We ran DFT (r2SCAN) on CrB-type CaSi and found that its optical absorption per unit volume of a small spherical particle in water between 400 and 700 nm is 10 μm²/μm³ and its optical absorption per unit volume of a small spherical particle in water between 700 and 1350 nm is 6.6 μm²/μm³. We ran DFT (r2SCAN) on YPd8In2 (C2/m) and found that its free-carrier plasma frequency is 3.99 eV, its r.m.s. Fermi speed is 4.99 ×10⁵ m/s, its ρ_0 × λ is 16.9 ×10⁻¹⁶ Ω m², its lowest free-carrier plasma energy is 3.65 eV, its ω_p,max is 4.22 eV and its ρ × λ (best axis) is 15.3 ×10⁻¹⁶ Ω m². When Eu2CuS3 (Pnma) is calculated with DFT (r2SCAN), the Eu 5d contribution to N(E_F) in states per eV per Eu atom is 0.072, the Eu 4f contribution to N(E_F) in states per eV per Eu atom is 2.71, the Cu 3d contribution to N(E_F) in states per eV per Cu atom is 0.28 and the S 3p contribution to N(E_F) in states per eV per S atom is 0.28. We ran r2SCAN+U on Li3Mn4PaO12 (Im-3) and found that its Curie temperature is 37 K, its mean-field critical temperature is 45 K, its θ_CW is 45 K, its spin wave (SW) bandwidth W_SW is 13 meV, its spin-wave exchange stiffness D is 34 meV Å² and its exchange stiffness parameter is 0.88 pJ/m. When W2RhIr2B5 (Imm2) is calculated with DFT (r2SCAN), the calculated E_gap with SO coupling is 0.00 eV. When SrFe2I8 (C2/m) is calculated with r2SCAN+U+rVV10, the E_hull is 89 meV atom⁻¹, the D_calc is 4.29 g/cm^3 and the heat of formation with spin-orbit effects included is -0.666 eV/atom. We ran r2SCAN+U on olivine-type CaMnGeO4 and found that its pressure coefficient of the band gap dE_g/dP is -6.0 meV/GPa, its calculated ∂E_g/∂(ln V) is 0.61 eV, its calculated direct-gap volume deformation potential a_V is 0.68 eV, its volume scaling exponent of the magnetic moment is 0.05 and its inverse volume compressibility is 102 GPa. We ran DFT (r2SCAN) on CaMg6Ga6 (Immm) and found that its number of electrons outside the atoms per formula unit is 0.59. When LiLu(CO3)2 (R-3) is calculated with DFT (r2SCAN), the ΔH_f is -2.27 eV/atom. We ran r2SCAN+rVV10 on TlCaInCl6 (P-31c) and found that its average Bader volume per Tl atom is 32.7 Å3, its average Bader volume per Ca atom is 13.2 Å3, its average Bader volume per In atom is 13.6 Å3 and its average Bader volume per Cl atom is 34.1 Å3. We ran r2SCAN+rVV10 on Ag5GeTe6 (C2/m) and found that its mean atomic volume is 24.5 Å³ per atom. When HfTa5Nb4 (P4/mmm) is calculated with DFT (r2SCAN), the free-carrier plasma frequency is 6.47 eV, the r.m.s. Fermi speed is 4.76 ×10⁵ m/s, the ρ_0 × λ is 5.92 ×10⁻¹⁶ Ω m², the lowest free-carrier plasma energy is 4.40 eV, the ω_p,max is 7.29 eV and the ρ × λ (best axis) is 4.61 ×10⁻¹⁶ Ω m².